Computed values

At the r²SCAN-L level, GeP$_6$Si$_2$Zn$_3$ [C2] (remark: doubtful: it includes the strain energy of another functional's geometry) shows a mixing enthalpy with respect to P-4m2 ZnGeP$_2$ and P-4m2 ZnSiP$_2$ of -0.202 meV/atom.